crystal & symmetry & theory & compression modulus [GPa] \\
\hline
triclinic ScInGeSiO$_{7}$ & P1 & MACE-MPA-0 (machine-learned potential) & 139 \\
orthorhombic ordered Sn$_{0.5}$Ge$_{0.5}$S$_{0.5}$Se$_{0.5}$ & Pmc2$_{1}$ & DFT (LDA) & 42 \\